Computed values

ωB97M-V/SMD//B3LYP-D4 gives Si–N bond cleavage in Si(NHSiH$_3$)(NH$_2$)$_2$-NH$_2$ (a silicon nitride cluster model) by HF$_2$⁻ with NH$_4$⁺ in aqueous solution (associative route in 1 M pre-associated etchant with 3 extra explicit solvent waters) (remark: this method missed its lab check) an E$_{el}$(reactant complex) − E$_{el}$(separated reactants) of -61.3 kJ/mol, an electronic energy change from the separated reactants to the first transition state (forming the Si-F bond) of -63.2 kJ/mol, an electronic energy of the intermediate adduct with respect to the isolated reactants of -111.7 kJ/mol, an electronic energy change from the isolated reactants to transition state 2 (Si-N bond dissociation) of -77.8 kJ/mol and a ΔE$_{elec}$ of the product complex vs. separated reactants of -145.1 kJ/mol. ωB97M-V/SMD//B3LYP-D4 predicts that the aqueous cleavage of the W-N bond of WO2(OH)-NHWO2OH (a cluster model of the oxidised surface of a nitride of W) by H2O2 (keeping its O-O bond) (3 further explicit waters, etchant at 1 mol/L, a path on which the metal first binds the new group) (remark: this method missed its lab check; includes the metal's uptake of water; the metal may hold too few waters; forms with a further bridge, which can be much lower, were left out) has an E$_{el}$(reactant complex) − E$_{el}$(separated reactants) of -125.7 kJ/mol, an electronic energy change from the separated reactants to the first transition state (forming the W-O bond) of -117.5 kJ/mol, an electronic energy ΔE of the intact-bond intermediate with a new non-aqua ligand on the metal, measured from the isolated reactants of -125.3 kJ/mol, an electronic energy change from the isolated reactants to transition state 2 (W-N bond dissociation) of -89.9 kJ/mol and a ΔE$_{elec}$ of the product complex vs. separated reactants of -202.1 kJ/mol. ωB97M-V/SMD//B3LYP-D4 gives the cleavage of the Si–Ge bond by aqueous HF$_2$⁻ in the Si(GeH$_3$)(OH)$_2$-GeH$_3$ cluster model of SiGe (2 extra explicit H2O, [etchant] = 1 M, associative pathway) (remark: this method missed its lab check) an E$_{el}$(reactant complex) − E$_{el}$(separated reactants) of -43.9 kJ/mol, an electronic energy change from the separated reactants to the first transition state (forming the Si-F bond) of -12.5 kJ/mol, an electronic energy ΔE of the first intermediate (an adduct) with the separated reactants as zero of -33.5 kJ/mol, an electronic energy change from the isolated reactants to transition state 2 (Si-Ge bond dissociation) of -23.2 kJ/mol, a relative electronic energy of the second intermediate (bond cleaved, new group at the center, separated reactants set to zero) of -39.9 kJ/mol and a ΔE‡ of TS3 for 3 H transfers, measured from the separated reactants of -20.4 kJ/mol. ωB97M-V/SMD//B3LYP-D4 gives the wet-chemical oxidation of the Si-C bond in a SiOCH low-k dielectric (Si(OSiH$_3$)(OH)$_2$-CH$_3$ cluster) by aqueous H$_2$SO$_5$ (stepwise oxidation mechanism, with 3 additional explicit waters, etchant as a preformed complex at 1 M) (remark: this method missed its lab check) an E$_{el}$(reactant complex) − E$_{el}$(separated reactants) of -47.3 kJ/mol, an electronic energy change from the isolated reactants to the first TS (silicon–oxygen bond formation and hydrogen transfer) of 27.5 kJ/mol, an electronic energy of the intermediate adduct with respect to the isolated reactants of 18.7 kJ/mol and a ΔE$_{elec}$ of the product complex vs. separated reactants of -394.2 kJ/mol. ωB97M-V/SMD//B3LYP-D4 predicts that the oxidative attack of aqueous H$_2$O$_2$, accompanied by the F⁻ ion, on the Ge–Si bond of the SiGe model cluster GeH(OH)$_2$-SiH$_3$ (stepwise oxidation mechanism, with 3 additional explicit waters, etchant as a preformed complex at 1 M) (remark: this method missed its lab check) has an E$_{el}$(reactant complex) − E$_{el}$(separated reactants) of -48.7 kJ/mol, an electronic energy change from the separated reactants to the first transition state (forming the Si-F bond) of 4.2 kJ/mol, an electronic energy of the first intermediate relative to the separated reactants (with the bond whole) of -46.8 kJ/mol, an electronic energy of the second intermediate relative to the separated reactants (with the bond broken and nothing in its place) of -41.3 kJ/mol, an electronic energy of the third intermediate relative to the separated reactants (with the bond broken and nothing in its place) of -70.7 kJ/mol and an electronic energy of the fourth intermediate relative to the separated reactants (with the bond broken and nothing in its place) of -21.4 kJ/mol. ωB97M-V/SMD//B3LYP-D4 predicts that the aqueous cleavage of the Si-O bond of Si(OH)F2-OSiH3 (a cluster model of SiO2) by F⁻ (4 further explicit waters, etchant at 1 mol/L, associative path) (remark: this method missed its lab check) has an E$_{el}$(reactant complex) − E$_{el}$(separated reactants) of -50.3 kJ/mol, an electronic energy ΔE of the first intermediate (an adduct) with the separated reactants as zero of -93.8 kJ/mol, a relative electronic energy of TS2 (Si–O bond forming, separated reactants = 0) of -61.9 kJ/mol, an electronic energy ΔE of intermediate 2 (adduct) referenced to the free reactants of -73.8 kJ/mol, a ΔE‡ of TS3 for 2 H transfers, measured from the separated reactants of -29.2 kJ/mol and an electronic energy of the third intermediate (an adduct) with respect to the isolated reactants of -35.7 kJ/mol. ωB97M-V/SMD//B3LYP-D4 gives H$_2$PO$_4$⁻-induced splitting of the Ti–N bond in the oxidized titanium nitride surface model Ti(OH)$_3$-NHTi(OH)$_3$ under aqueous conditions (microsolvated by 3 extra waters, 1 mol/L etchant, metal binds the entering ligand first) (remark: this method missed its lab check; includes the metal's uptake of water; the metal may hold too few waters; forms with a further bridge, which can be much lower, were left out) an E$_{el}$(reactant complex) − E$_{el}$(separated reactants) of -114.6 kJ/mol, an electronic energy change from the separated reactants to the first transition state (forming the Ti-O bond) of -104.4 kJ/mol, an electronic energy of the first intermediate (bond intact, new non-water ligand on the metal) relative to the separated reactants of -155.6 kJ/mol, a relative electronic energy of TS2 (Ti–O bond forming, separated reactants = 0) of -101.5 kJ/mol, a second-intermediate electronic energy (bond not yet cleaved, incoming non-water group coordinated to the metal, zero at infinitely separated reactants) of -141.9 kJ/mol and an electronic energy of the titanium–nitrogen bond cleavage transition state (TS3) referenced to the infinitely separated reactants of -100.5 kJ/mol. ωB97M-V/SMD//B3LYP-D4 predicts that the wet-etch step in which H$_3$PO$_4$ in water breaks the Si-O bond of the SiO$_2$ cluster model Si(OH)$_3$-OSi(OH)$_3$ (2 extra explicit H2O, [etchant] = 1 M, associative pathway) (remark: this method missed its lab check) has an E$_{el}$(reactant complex) − E$_{el}$(separated reactants) of -71.3 kJ/mol, an electronic energy change from the separated reactants to the first transition state (forming the Si-O bond) of -29.6 kJ/mol, an electronic energy ΔE of the first intermediate (an adduct) with the separated reactants as zero of -31.9 kJ/mol, an electronic energy of the second transition state (hydrogen transfer) with respect to the isolated reactants of -1.3 kJ/mol, an electronic energy ΔE of intermediate 2 (adduct) referenced to the free reactants of -10.7 kJ/mol and an electronic energy of the silicon–oxygen bond cleavage transition state (TS3) referenced to the infinitely separated reactants of 5.5 kJ/mol. ωB97M-V/SMD//B3LYP-D4 gives the Si–O bond-breaking reaction of the HF$_2$⁻ anion with the gallium silicate cluster Si(OH)$_3$-OGa(OH)$_2$(H$_2$O) in water (3 extra explicit H2O, [etchant] = 1 M, associative pathway) (remark: this method missed its lab check; includes the metal's uptake of water; the metal may hold too few waters; forms with a further bridge, which can be much lower, were left out) an E$_{el}$(reactant complex) − E$_{el}$(separated reactants) of -108.9 kJ/mol. ωB97M-V/SMD//B3LYP-D4 predicts that the H$_3$PO$_4$-induced splitting of the Si–N bond in a water-solvated silicon nitride cluster (Si(NH$_2$)$_2$(OH)-NHSiH$_3$) (6 extra explicit H2O, [etchant] = 1 M, associative pathway) (remark: this method missed its lab check) has an E$_{el}$(reactant complex) − E$_{el}$(separated reactants) of -83.5 kJ/mol, an electronic energy change from the separated reactants to the first transition state (forming the Si-O bond) of -70.1 kJ/mol, an electronic energy ΔE of the first intermediate (an adduct) with the separated reactants as zero of -109.3 kJ/mol, an electronic energy change from the isolated reactants to transition state 2 (2 transfers of hydrogen) of -90.5 kJ/mol, an electronic energy ΔE of intermediate 2 (adduct) referenced to the free reactants of -153.7 kJ/mol and a relative electronic energy of TS3 (Si–O bond forming, separated reactants = 0) of -103.6 kJ/mol. ωB97M-V/SMD//B3LYP-D4 predicts that the breaking of the Hf-O bond by aqueous F⁻ in hafnium silicate modeled as the cluster Hf(OH)$_3$-OSi(OH)$_3$ (microsolvated by 3 extra waters, 1 mol/L etchant, metal binds the entering ligand first) (remark: this method missed its lab check; includes the metal's uptake of water; the metal may hold too few waters; forms with a further bridge, which can be much lower, were left out) has an E$_{el}$(reactant complex) − E$_{el}$(separated reactants) of -146.6 kJ/mol and an electronic energy change from the separated reactants to the first transition state (forming the Hf-F bond) of -123.2 kJ/mol. ωB97M-V/SMD//B3LYP-D4 gives Ge-Ge bond cleavage by F⁻ in the germanium cluster model Ge(GeH$_3$)(OH)$_2$-GeH$_3$ in water (no added explicit waters, c(etchant) = 1 mol dm⁻³, via an associative pathway) (remark: this method missed its lab check; with so few waters the separated reactants lie too high, so the etchant seems too reactive) an E$_{el}$(reactant complex) − E$_{el}$(separated reactants) of -45.4 kJ/mol, an electronic energy change from the separated reactants to the first transition state (forming the Ge-F bond) of -40.1 kJ/mol, an electronic energy ΔE of the first intermediate (an adduct) with the separated reactants as zero of -54.7 kJ/mol, a relative electronic energy of TS2 (Ge–Ge scission, separated reactants = 0) of 0.4 kJ/mol, a relative electronic energy of the second intermediate (bond cleaved, new group at the center, separated reactants set to zero) of -3.0 kJ/mol and a ΔE$_{el}$ of the H-transfer transition state TS3 vs. separated reactants of 36.9 kJ/mol. ωB97M-V/SMD//B3LYP-D4 gives Si-O bond breaking by acid hydrolysis (H$_3$O⁺, aqueous) in the SiF$_3$-OSiH$_3$ cluster model of SiO$_2$ (2 extra explicit H2O, [etchant] = 1 M, associative pathway) (remark: this method missed its lab check; probably too high, as the hydronium must stay beside the bond) an E$_{el}$(reactant complex) − E$_{el}$(separated reactants) of -19.1 kJ/mol, an electronic energy ΔE of the first intermediate (an adduct) with the separated reactants as zero of -12.8 kJ/mol, an electronic energy change from the isolated reactants to transition state 2 (2 transfers of hydrogen) of 15.3 kJ/mol, an electronic energy ΔE of intermediate 2 (adduct) referenced to the free reactants of -6.5 kJ/mol, an electronic energy of the silicon–oxygen bond cleavage transition state (TS3) referenced to the infinitely separated reactants of 7.9 kJ/mol and a ΔE$_{elec}$ of the product complex vs. separated reactants of -4.0 kJ/mol. ωB97M-V/SMD//B3LYP-D4 gives the aqueous cleavage of the Ge-O bond of GeH2(GeH3)-OH (a cluster model of germanium) by acid hydrolysis with H3O⁺ (3 extra explicit H2O, [etchant] = 1 M, associative pathway) (remark: this method missed its lab check) an E$_{el}$(reactant complex) − E$_{el}$(separated reactants) of -44.3 kJ/mol, an electronic energy of the intermediate adduct with respect to the isolated reactants of -44.4 kJ/mol and a ΔE$_{elec}$ of the product complex vs. separated reactants of -44.5 kJ/mol. ωB97M-V/SMD//B3LYP-D4 predicts that the aqueous cleavage of the Si-O bond of SiF3-OSi(OH)3 (a cluster model of SiO2) by HF2⁻ (2 further explicit waters, etchant at 1 mol/L, associative path) (remark: this method missed its lab check) has an E$_{el}$(reactant complex) − E$_{el}$(separated reactants) of -53.9 kJ/mol, an electronic energy ΔE of the first intermediate (an adduct) with the separated reactants as zero of -101.4 kJ/mol, an electronic energy of transition state 2 with respect to the isolated reactants, Si-F formation and H transfer of -78.9 kJ/mol, an electronic energy ΔE of intermediate 2 (adduct) referenced to the free reactants of -109.0 kJ/mol, a ΔE$_{el}$ of the H-transfer transition state TS3 vs. separated reactants of -113.1 kJ/mol and an electronic energy of the third intermediate (an adduct) with respect to the isolated reactants of -122.5 kJ/mol. ωB97M-V/SMD//B3LYP-D4 gives Ge-O bond breaking by acid hydrolysis (H$_3$O⁺, aqueous) in the Ge(OH)-OGeOH cluster model of GeO (3 extra explicit H2O, [etchant] = 1 M, associative pathway) (remark: this method missed its lab check) an E$_{el}$(reactant complex) − E$_{el}$(separated reactants) of -43.7 kJ/mol, an electronic energy change from the separated reactants to the first transition state (forming the Ge-O bond) of -42.9 kJ/mol, an electronic energy ΔE of the first intermediate (an adduct) with the separated reactants as zero of -73.7 kJ/mol, an electronic energy of the second transition state (hydrogen transfer) with respect to the isolated reactants of -56.3 kJ/mol, an electronic energy ΔE of intermediate 2 (adduct) referenced to the free reactants of -80.2 kJ/mol and a relative electronic energy of TS3 (Ge–O bond forming, separated reactants = 0) of -48.0 kJ/mol. ωB97M-V/SMD//B3LYP-D4 gives the aqueous oxidation of the Si-Si bond of SiF3-SiH2BH3⁻ (a cluster model of boron-doped silicon) by H2O2 (reactants plus 3 explicit H2O, etchant conc. 1 M, multistep oxidative route) (remark: this method missed its lab check) an E$_{el}$(reactant complex) − E$_{el}$(separated reactants) of -25.3 kJ/mol, an electronic energy change from the isolated reactants to the first TS (silicon–oxygen bond formation and hydrogen transfer) of -0.1 kJ/mol, an electronic energy of the intermediate adduct with respect to the isolated reactants of 0.3 kJ/mol, an E$_{el}$(TS2) − E$_{el}$(separated reactants) for Si-O bond formation, Si-Si and O-O bond cleavage and H transfer of 27.9 kJ/mol and a ΔE$_{elec}$ of the product complex vs. separated reactants of -553.1 kJ/mol. ωB97M-V/SMD//B3LYP-D4 predicts that Ge–Si bond cleavage in Ge(OH)$_3$-SiH$_3$ (SiGe cluster model) by OH⁻ and N(CH$_3$)$_4$⁺ in aqueous solution (associative route in 1 M pre-associated etchant with 3 extra explicit solvent waters) (remark: this method missed its lab check) has an E$_{el}$(reactant complex) − E$_{el}$(separated reactants) of -69.2 kJ/mol, an electronic energy change from the separated reactants to the first transition state (forming the Ge-O bond) of -47.7 kJ/mol, an electronic energy ΔE of the first intermediate (an adduct) with the separated reactants as zero of -76.3 kJ/mol, an electronic energy change from the isolated reactants to transition state 2 (Ge-Si bond dissociation) of 1.9 kJ/mol, a relative electronic energy of the second intermediate (bond cleaved, new group at the center, separated reactants set to zero) of 2.2 kJ/mol and a ΔE$_{el}$ of the H-transfer transition state TS3 vs. separated reactants of 15.9 kJ/mol. ωB97M-V/SMD//B3LYP-D4 gives Si-O bond breaking by acid hydrolysis (H$_3$O⁺, aqueous) in the Si(OH)$_2$F-OSi(OH)$_3$ cluster model of SiO$_2$ (6 extra explicit H2O, [etchant] = 1 M, associative pathway) (remark: this method missed its lab check; probably too high, as the hydronium must stay beside the bond) an E$_{el}$(reactant complex) − E$_{el}$(separated reactants) of -72.2 kJ/mol, an electronic energy change from the isolated reactants to the first TS (silicon–oxygen bond formation and hydrogen transfer) of -25.7 kJ/mol, an electronic energy ΔE of the first intermediate (an adduct) with the separated reactants as zero of -42.5 kJ/mol, an electronic energy of the second transition state (hydrogen transfer) with respect to the isolated reactants of -25.9 kJ/mol, an electronic energy ΔE of intermediate 2 (adduct) referenced to the free reactants of -34.0 kJ/mol and an electronic energy of the silicon–oxygen bond cleavage transition state (TS3) referenced to the infinitely separated reactants of -25.1 kJ/mol.